intermetallic Ti$_{2}$CoCuAl$_{4}$ (R-3m), neutral copper-on-titanium antisite defect, 32-site supercell | SG4 | density of states within about 0.4 eV of the Fermi energy 0.712 states/eV per atom
GeSi$_{5}$C$_{5}$Sn (Pm) | HISS | density of states within about 0.4 eV of the Fermi energy 0.044 states/eV per atom